Calculated properties

Na3PBr6 (space group Fm-3m), at 1 GPa by hybrid DFT (HSE06) -> calculated lowest direct bandgap 3.084 eV